Within r2SCAN, an O atom (bonded to 2 In and 2 Zn; 3.84 Å from the defect) at an O vacancy (charge 0; the missing O was bonded to 2 In, 1 Ga and 1 Zn; nearest metals Zn at 1.8 Å, Ga at 1.9 Å, In at 2.6 Å, In at 2.6 Å and Ga at 3.3 Å) in a-InGaZnO₄ at a low density of 4.75 g/cm³ (remark: not checked against measurements; a learned potential made the glass; with the core hole its sign may differ) is found to have an initial-state contribution to the O 1s binding energy shift from the average over O atoms in the defect-free film of -0.23 eV and an initial-state O 1s core-level shift (CLS) from the same atom's binding energy in the pristine structure of -0.04 eV.